Calculated properties

c-BN, Nb substituting for B (NbB); r2SCAN; QTAIM charge of the Nb atom with the defect in the +2 charge state: 2.41 e; QTAIM charge of the Nb atom with the defect in the +1 charge state: 2.07 e; QTAIM charge of the Nb atom with the defect in the 0 charge state: 1.68 e
Nb on Mo's site beside O on Te's site in free-standing monolayer 2H-MoTe2; HSE06 (remark: such sites, shapes and spins missed their lab check); net Bader charge of Nb in the -1 charge state: 1.44 e; d(O–Nb) to the nearest neighbour at q = -1: 2.03 Å; net Bader charge of O in the -1 charge state: -1.17 e